Calculated properties

PBEsol+U gives N2 O1 Ti2(010) [No. 36] (6.1 Å thick film) (remark: doubtful: it includes the strain energy of another functional's geometry) a surface energy of 1.49 J m⁻².
GGA-PBE gives the (001) surface of YNbO4 [P2/c] (7.9 Å film) (remark: doubtful: it includes the strain energy of another functional's geometry) a surface energy of 0.82 J m⁻².
PET-MAD-S 1.6 (machine-learned potential) predicts that ordered NbAs0.5P0.5(010) [No. 44] (6.8 Å thick film) has a surface energy of 2.49 J m⁻².
GGA-PBE predicts that Bi1 In2 Sb1(11-20) [No. 160] (9.5 Å thick film) has a surface energy of 0.29 J m⁻².
SevenNet-l3i5 (machine-learned potential) gives Ca1 Ga1 Ge1 H1(11-20) [No. 156] (4.2 Å thick film) a surface energy of 0.68 J m⁻².
PET-MAD-S 1.6 (machine-learned potential) predicts that the (101) surface of Th2Cu [I4/mcm] (8.9 Å film) has a surface energy of 1.30 J m⁻².
GGA-PBEsol gives Al1 As1 W1(110) [No. 107] (9.3 Å thick film) a surface energy of 2.01 J m⁻².
GGA-PBE predicts that C1 Ge1 Si1 Sn1(11-20) [No. 160] (3.8 Å thick film) has a surface energy of 0.79 J m⁻².
LDA predicts that Ga2 In1 P3(110) [No. 36] (11.6 Å thick film) (remark: doubtful: it includes the strain energy of another functional's geometry) has a surface energy of 0.78 J m⁻².
MACE-MPA-0 (machine-learned potential) gives O2 Si1(100) [No. 141] (3.5 Å thick film) a surface energy of 0.72 J m⁻². Measurements on O2 Si1 (amorphous) find a mean surface energy of 0.259 J/m² (296 K, surface in air, HF solution calorimetry).
GGA-PBEsol predicts that As2 Mo1(100) [No. 139] (8.4 Å thick film) has a surface energy of 1.10 J m⁻².
GGA-PBEsol gives Hf1 O4 Sn1(010) [No. 11] (3.4 Å thick film) a surface energy of 1.03 J m⁻².